DFT results

compound & symmetry & case & method & remark & result \\
\hline
α-Al$_{2}$O$_{3}$ & R$\bar{3}$c & substitutional molybdenum on the aluminum site (Mo$_{\mathrm{Al}}$), charge -1, spin 1, about C3 symmetry, nucleus: Mo with 6 O at 2.10 to 2.12 Å, part of the defect and with the most spin & r2SCAN on HSE06 geometries & - & N↑ − N↓ in the atom's Voronoi cell 1.590 electrons \\
a-InZnO (In:Zn = 5:1) & - & O atom (neighbours Zn at 1.94 Å (which has 4 O), In at 2.10 Å (6 O), In at 2.29 Å (5 O), In at 2.34 Å (5 O)), defect-free, quenched sample 7, rearranged to a lower-energy structure, broadened by 1 eV, energy axis aligned to the experimental ZnO peak & LAK with a full core hole on r2SCAN geometries & not checked against measurements; a learned potential made the glass & O K-edge absorption cross section at the 1st of 3 peaks 0.93 Mb; peak absorption cross section at the oxygen K edge (2nd peak out of 3) 0.69 Mb; oxygen K-edge X-ray absorption cross section at peak 3 of 3 0.64 Mb \\